First-principles data

## amorphous In-Zn oxide (In:Zn = 1:5), Zn atom (bonded to 4 O; 3.29 Å from the defect) at an O vacancy holding one H (charge +1; as H on metal; the missing O was bonded to 1 In and 3 Zn; nearest metals Zn at 2.1 Å, Zn at 2.2 Å, Zn at 2.4 Å, In at 2.4 Å and Zn at 3.1 Å)
HSE06 on r2SCAN geometries results
remark: such values missed their lab check; a learned potential made the glass
electric quadrupole interaction constant C_Q(⁶⁷Zn): 12.8 MHz

## 4H-silicon carbide, S–C complex (S_C–C_i), on the hexagonal site of C, net spin 1 μB at charge +1 and 0 μB at charge 0, in a metastable form at charge 0
DFT-HSE06 results
remark: such energies were too low in their lab check
vertical emission energy for radiative electron capture at charge state +1: 0.99 eV
Franck-Condon photoionization energy for electron release from charge 0: 2.06 eV
vertical emission energy for radiative hole capture at charge state 0: 1.08 eV
vertical absorption energy for exciting a valence band electron to the defect at charge +1: 2.15 eV

## hydroxylated m-HfO2(-111) surface (OH coverage: 2.3 nm⁻² terminal, 2.3 nm⁻² bridging), band of the Hf-O stretch of O bonded to Hf and Si (mixed with the skeletal bend at Si bonded to two C, N and O; one mode per cell) at the reacting site after the step O-H* + SiMe2(NMe2)2 → O-SiMe2(NMe2)* + HNMe2, 1.3 nm² cell
DFT-PBEsol results
remark: not checked against measurements; the product may have lower forms; less sure, as it couples to atoms that were held; rough, from few k-points
in-plane infrared intensity Ix + Iy per cell: 11 km/mol

## wurtzite AlN in P63mc, Hf on Al's site, charge -1, spin 1, about Cs symmetry, nucleus: Al with 4 N at 1.81 to 1.90 Å, 3.24 Å from the atom with the most spin, mean of 2 alike
PBEsol on HSE06 geometries results
remark: the ground state is unsure; the isotropic part lacks core polarization
²⁷Al Fermi contact coupling A_iso: 40.9 MHz
²⁷Al anisotropic hyperfine constant b (A∥ = a + 2b): 1.26 MHz